Simulation summary

Q: What does DFT (r2SCAN) give for neutral v_In (4-fold site) in LaPdAg2In4 (space group R-3m) (vs. pure elements, 32 atoms/cell)?
A: The formation energy is 0.90 eV.

Q: What does PET-OMat-S (machine-learned potential) give for neutral v_Ge (5-fold site) in Sr2Mg4SnGe3 (space group P-4m2) (vs. pure elements, 30 atoms/cell)?
A: The formation energy is 1.79 eV.

Task: estimate the DFT (r2SCAN) result for neutral v_Ge in BaZn2AlGe (space group I4mm) (vs. pure elements, 25 atoms/cell) (remark: doubtful).
Answer: formation energy 1.81 eV

Q: What does SevenNet-0 (machine-learned potential) give for neutral Sr_Cs in CsSrF3 (space group P4/mbm) (vs. pure elements, 40 atoms/cell)?
A: The formation energy is -1.94 eV.

Q: What does DFT (LDA) give for neutral v_Se (site 2 of 4) in ordered Ga0.75Al0.25Se (space group P63mc) (vs. pure elements, 48 atoms/cell) (remark: doubtful: it includes the strain energy of another functional's geometry)?
A: The formation energy is 3.45 eV.

Q: What does DFT (r2SCAN) give for neutral v_Al (12-fold site) in CaMn4Al8 (space group Immm) (vs. pure elements, 26 atoms/cell) (remark: doubtful: the cells may be in different spin or electronic states, so their differences needn't come from the stated change)?
A: The formation energy is -0.11 eV.

Task: estimate the BEEF-vdW result for a neutral As interstitial in InGa3N2As2 (space group Pm) (32-atom cell, from the pure elements) (remark: doubtful: it includes the strain energy of another functional's geometry).
Answer: formation energy 2.32 eV

Task: estimate the SCAN result for neutral O_i in ordered Sn0.8Ge0.2Te (space group C2/m) (vs. pure elements, 30 atoms/cell) (remark: doubtful: it includes the strain energy of another functional's geometry).
Answer: formation energy -1.27 eV